Relaxed structures from a DFT study of Mg on Al's site next to Si on Al's site in AlN (P63mc)

They can include metastable forms, forms that only their symmetry keeps from distorting, and reference structures, such as a clean host or a free molecule. Many lattices were held, and may come from another functional. Learned potentials proposed many of the starting structures, and made any amorphous part.

A supercell with the defect (78 Al, 1 Mg, 80 N and 1 Si atoms), relaxed in r2SCAN:
160
Lattice="-12.4285 0 0 6.2142 -5.3817 9.9579 -1.5536 13.4542 0" pbc="T T T"
Al -12.453 1.796 0.003
Al -9.31 1.782 0.004
Al -6.206 1.799 0.001
Al -10.867 4.488 0.003
Al -4.665 4.496 0.003
Al -12.423 7.163 0.002
Al -6.223 7.168 0.003
Al -3.102 7.185 0
Al -10.885 9.86 0.004
Al -7.768 9.869 0
Al -1.525 9.862 0.003
Si -12.417 12.539 -0.001
Al -9.317 12.578 0.011
N -10.868 -0.9 1.789
N -7.77 -0.893 1.901
N -4.666 -0.897 1.903
N -9.322 1.788 1.895
N -6.215 1.796 1.902
N -3.109 1.799 1.905
N 0.004 1.793 1.899
N -10.871 4.485 1.902
N -7.77 4.482 1.898
N -4.663 4.488 1.903
N -1.552 4.483 1.899
N -9.322 7.178 1.896
N -6.219 7.171 1.904
N -3.104 7.179 1.9
N 0.003 7.172 1.901
N -10.875 9.869 1.897
N -7.771 9.868 1.901
N -4.663 9.862 1.904
N -1.547 9.866 1.898
N -1.552 -0.897 2.03
Al -10.878 0.907 2.477
Al -7.763 0.901 2.495
Al -4.656 0.896 2.488
Al -1.559 0.891 2.503
Al -9.321 3.587 2.49
Al -6.213 3.59 2.491
Al -3.108 3.588 2.491
Al 0.001 3.588 2.488
Al -10.871 6.279 2.494
Al -7.773 6.277 2.49
Al -4.659 6.281 2.487
Al -1.553 6.277 2.489
Al -9.318 8.967 2.493
Al -6.214 8.97 2.486
Al -3.109 8.974 2.489
Al -0.001 8.965 2.49
Al -10.863 11.655 2.481
Al -7.763 11.661 2.492
Al -4.658 11.662 2.5
Al -1.572 11.656 2.493
N -9.328 -1.786 4.37
N -6.22 -1.793 4.391
N -3.121 -1.804 4.411
N 0.027 -1.797 4.392
N -7.768 0.898 4.391
N -4.661 0.898 4.392
N -1.554 0.915 4.409
N 1.555 0.885 4.372
N -9.32 3.583 4.387
N -6.214 3.59 4.394
N -3.109 3.594 4.395
N 0.002 3.588 4.386
N -7.774 6.277 4.391
N -4.658 6.28 4.388
N -1.554 6.279 4.388
N 1.558 6.28 4.393
N -9.322 8.969 4.393
N -6.216 8.969 4.386
N -3.105 8.972 4.394
N 0.001 8.968 4.383
Al -1.552 -0.896 4.95
Al -7.769 -0.897 4.979
Al -4.664 -0.897 4.983
Al 1.557 -0.897 4.996
Al -9.323 1.791 4.979
Al -6.212 1.794 4.98
Al -3.109 1.799 4.984
Al 0.001 1.795 4.98
Al -7.77 4.484 4.981
Al -4.661 4.489 4.981
Al -1.551 4.485 4.979
Al 1.554 4.483 4.977
Al -9.322 7.176 4.999
Al -6.215 7.175 4.959
Al -3.105 7.177 4.978
Al 0 7.175 4.977
Al -7.766 9.867 4.978
Al -4.665 9.863 4.983
Al -1.547 9.866 4.981
Al 1.549 9.869 4.974
N -6.2 -3.589 6.877
N -3.112 -3.598 6.893
N 0 -3.587 6.88
N 3.099 -3.579 6.862
N -7.768 -0.901 6.879
N -4.662 -0.895 6.882
N -1.553 -0.901 6.867
N 1.556 -0.892 6.885
N -6.214 1.793 6.879
N -3.11 1.799 6.885
N 0.004 1.791 6.878
N 3.107 1.793 6.879
N -7.766 4.486 6.882
N -4.662 4.494 6.891
N -1.551 4.485 6.88
N 1.554 4.474 6.866
N -9.315 7.172 6.908
N -6.207 7.177 6.852
N -3.112 7.174 6.885
N -0.008 7.181 6.867
Al -6.217 8.951 7.45
Al -6.211 -1.796 7.471
Al -3.107 -1.795 7.458
Al -0.001 -1.791 7.466
Al 3.106 -1.795 7.478
Al -7.768 0.895 7.469
Al -4.66 0.897 7.47
Al -1.553 0.893 7.459
Al 1.554 0.901 7.476
Al -6.215 3.583 7.47
Al -3.105 3.592 7.468
Al 0.002 3.585 7.472
Al 3.105 3.592 7.468
Al -7.743 6.281 7.464
Al -4.67 6.29 7.451
Al -1.552 6.28 7.47
Al 1.536 6.267 7.481
Al -3.102 8.971 7.468
Al 0.003 8.969 7.47
Al 3.102 8.989 7.48
N 4.657 -4.357 9.329
N 1.446 6.212 9.331
N -4.657 -4.599 9.399
N -1.551 -4.481 9.369
N 1.551 -4.483 9.369
N -6.191 -1.791 9.371
N -3.115 -1.815 9.365
N -0.003 -1.789 9.368
N 3.094 -1.771 9.372
N -4.654 0.895 9.369
N -1.562 0.889 9.364
N 1.553 0.908 9.374
N 4.663 0.896 9.369
N -6.201 3.57 9.369
N -3.117 3.604 9.369
N -0.017 3.566 9.371
N 3.12 3.607 9.369
N -7.564 6.268 9.361
N -4.722 6.337 9.401
N -1.592 6.28 9.369
Mg 3.1 7.183 9.947
Al 3.111 -3.573 9.956
Al -1.559 -0.903 9.955
Al 4.663 -0.903 9.956
Al -3.108 1.799 9.954
Al 1.535 4.484 9.956
Al -0.008 7.163 9.953
